Calculated properties

r²SCAN run on Cu2Nb (space group Cmcm), cell parameters taken from VCu2 finished: density of states within about 0.4 eV of the Fermi level = 0.570 states/eV per atom